compound, space group, case, theory, remark, log₁₀ solubility of F (F/host atomic ratio) at 100 °C, log₁₀ solubility of F (F/host atomic ratio) at 400 °C, log₁₀ solubility of F (F/host atomic ratio) at 800 °C
Pd, "Fm-3m, No. 225", "F interstitial, 1 bar F₂ atmosphere, in the absence of compound formation", r²SCAN, "not checked against measurements; run without spin, though r2SCAN would give the crystal moments", -17.1, -11.3, -8.5